DFT results

La2FeIn8 (P4/mmm), yttrium-on-lanthanum substitution, substituted fraction x = 1/8
functional: r2SCAN
remark: not the ground state
unit-cell parameter a: 4.724 Å
c: 12.40 Å
avg. dopant–NN distance (13 neighbors): 3.336 Å
ΔV/V (per-atom volumes): -0.914 %

Cu2TiTe3, I substituting for Te (next to 3 Cu and 2 Ti) in a sheet, 16.7% I
functional: r2SCAN+SOC
remark: doubtful
vacuum work function: 3.99 eV

LaVNiP2 (I-4m2)
functional: HSE06
average DOS within approximately ±0.2 eV of the Fermi level: 0.207 states/eV per atom
spin polarization ratio near the Fermi energy: 82.72 %
largest atomic spin magnetic moment: 1.798 Bohr magnetons

delafossite CuGaO2 (R-3m), Mo substituting for Cu, 14.3% Mo
functional: r2SCAN
remark: doubtful: the result may have an error that comes from the set-up or the analysis
largest atomic spin magnetic moment: 2.405 Bohr magnetons